DFT results

DFT-r2SCAN run on Sc2V2Ge2N in I4/mmm, neutral Sc vacancy, 35-atom cell finished: N(E) within ~0.4 eV of EF = 0.749 states/eV per atom
DFT-HSE06 run on Mg-Mo-Ir compound MgMoIr2 in P4/mmm, platinum incorporated on the iridium sublattice, 1 out of 16 finished: N(E) within ~0.4 eV of EF = 0.395 states/eV per atom
BEEF-vdW run on Ti3Se5Te in P31m finished: N(E) within ~0.4 eV of EF = 0.435 states/eV per atom
DFT-PBEsol run on Mg-Y-Zn compound MgY3Zn4 in R-3m, neutral yttrium on the zinc site (14-fold site), cell size N_atoms = 32 finished: N(E) within ~0.4 eV of EF = 0.708 states/eV per atom
DFT-r2SCAN run on Ti4ZnN2 in Cmcm, neutral Ti vacancy (4-fold site), 42-atom cell finished: N(E) within ~0.4 eV of EF = 0.490 states/eV per atom
WC run on V2MoAu in P4/mmm, Zn substituting for Au, 1 in 8 finished: N(E) within ~0.4 eV of EF = 1.054 states/eV per atom
r²SCAN+rVV10+SOC run on La8Ir3Te4Se in R-3m, neutral lanthanum on the iridium site, cell size N_atoms = 32 finished: N(E) within ~0.4 eV of EF = 0.695 states/eV per atom
mBEEF run on niobium oxide (Nb4O5) in P4_2/nmc, tin incorporated on the niobium sublattice, 1 out of 16 (remark: doubtful: a missing or small moment may come from starting with too little spin, or none) finished: N(E) within ~0.4 eV of EF = 0.287 states/eV per atom
DFT-HSE06 run on lanthanum titanium iridium silicide (La2TiIr3Si4) in C222, arsenic incorporated on the silicon sublattice (site 2 of 3), 1 out of 12 finished: N(E) within ~0.4 eV of EF = 0.487 states/eV per atom
DFT-r2SCAN run on Mg-Zr-Ni compound MgZr3Ni8 in Cm, neutral magnesium on the nickel site (site 4 of 4), cell size N_atoms = 36 finished: N(E) within ~0.4 eV of EF = 0.729 states/eV per atom
DFT-PBEsol run on Ag3In in C2/m, neutral Ag vacancy (site 1 of 3), 32-atom cell finished: N(E) within ~0.4 eV of EF = 0.319 states/eV per atom
DFT-PBEsol run on Fe-Co compound Fe7Co in R-3m, neutral missing iron atom (site 4 of 4), cell size N_atoms = 32 finished: N(E) within ~0.4 eV of EF = 0.943 states/eV per atom, spin polarization near the Fermi level = 13.69 %, total spin magnetic moment of the cell = 68.68 μ_B, largest single-site spin moment (m_max) = 2.546 μ_B
DFT-PBEsol run on V5Cr in Cmmm, neutral V-on-Cr antisite, 24-atom cell finished: N(E) within ~0.4 eV of EF = 1.450 states/eV per atom
DFT-HSE06 run on Ti6V2CN3 in Cm, tin incorporated on the titanium sublattice (site 1 of 6), 1 out of 18 finished: N(E) within ~0.4 eV of EF = 0.423 states/eV per atom
optB88-vdW run on Au-Cu-Sn compound AuCu2Sn3 in P6_3/mmc, indium incorporated on the tin sublattice (next to 3 Au and 3 Cu), 1 out of 18 finished: N(E) within ~0.4 eV of EF = 0.326 states/eV per atom
DFT-PBEsol run on Ag3AsO4 in P-43n, cadmium incorporated on the silver sublattice, 1 out of 12 finished: N(E) within ~0.4 eV of EF = 0.053 states/eV per atom
DFT-PBEsol run on Si3C2 in Imm2 finished: N(E) within ~0.4 eV of EF = 0.095 states/eV per atom
DFT-r2SCAN run on Mo-Pt compound MoPt2 in Cmcm, neutral missing molybdenum atom, cell size N_atoms = 36 finished: N(E) within ~0.4 eV of EF = 0.628 states/eV per atom
DFT-PBEsol run on Ag-Ga-Sn compound Ag6GaSn in P4/mmm, cadmium incorporated on the silver sublattice (next to 8 Ag and 4 Ga), 1 out of 24 (remark: doubtful) finished: N(E) within ~0.4 eV of EF = 0.269 states/eV per atom
DFT-r2SCAN run on Ba2La2SbAs in Cmcm finished: N(E) within ~0.4 eV of EF = 0.960 states/eV per atom, polycrystalline shear modulus in the Voigt-Reuss-Hill approximation = 17.03 GPa, polycrystalline Young's modulus (Hill) = 44.13 GPa, alloy formation enthalpy from the I4/mmm parent compounds BaLaSb and BaLaAs = 15.77 meV per atom, Poisson's ratio (Hill) = 0.295, speed of sound (longitudinal, polycrystalline) = 3.203 km s⁻¹
DFT-PBEsol run on Ca2Cu4GeAs3 in P-4m2, neutral arsenic on the copper site (site 1 of 3), cell size N_atoms = 30 finished: N(E) within ~0.4 eV of EF = 0.232 states/eV per atom
DFT-r2SCAN run on PdCu6Zn in P-6m2, Cd substituting for Pd, 1 in 6 finished: N(E) within ~0.4 eV of EF = 0.310 states/eV per atom
DFT-HSE06 run on NbW3S3Se5 in Pm, neutral missing selenium atom (site 1 of 5), cell size N_atoms = 24 (remark: doubtful: the average over energy may be far from the value at the Fermi level itself, and can even change the other way) finished: N(E) within ~0.4 eV of EF = 0.094 states/eV per atom
DFT-PBEsol run on rhodium palladium germanide (RhPd3Ge4) in Pm, neutral missing germanium atom (site 2 of 4), cell size N_atoms = 32 finished: N(E) within ~0.4 eV of EF = 0.349 states/eV per atom
WC run on Co-Pt-Ni compound CoPt5Ni4 in P4/mmm finished: N(E) within ~0.4 eV of EF = 1.423 states/eV per atom, spin polarization near the Fermi level = -33.76 %, largest single-site spin moment (m_max) = 1.911 μ_B
DFT-PBEsol run on HfZrCTe in P-3m1, titanium incorporated on the hafnium sublattice, 1 out of 8 finished: N(E) within ~0.4 eV of EF = 0.269 states/eV per atom
DFT-HSE06 run on ruthenium zinc oxide (Ru2ZnO6) in P4_2/mnm (remark: doubtful: the run may have ended in a false, metastable or unconverged electronic or spin state) finished: N(E) within ~0.4 eV of EF = 0.401 states/eV per atom
DFT-HSE06 run on Mg3Y3Cu2Ga in P31m, neutral Ga-on-Mg antisite, 27-atom cell finished: N(E) within ~0.4 eV of EF = 0.543 states/eV per atom
rVV10 run on Hf2TaS5Te in P3m1, neutral Hf-on-Ta antisite, 36-atom cell (remark: doubtful) finished: N(E) within ~0.4 eV of EF = 0.346 states/eV per atom
SOGGA run on Sc5P4O in I4 finished: N(E) within ~0.4 eV of EF = 0.213 states/eV per atom
r²SCAN+SOC run on rock-salt ScS in Fm-3m, tantalum incorporated on the scandium sublattice, 1 out of 16 finished: N(E) within ~0.4 eV of EF = 0.556 states/eV per atom
optB88-vdW run on Hf2PSe2 in R-3m, molybdenum incorporated on the hafnium sublattice, 1 out of 14 finished: N(E) within ~0.4 eV of EF = 0.265 states/eV per atom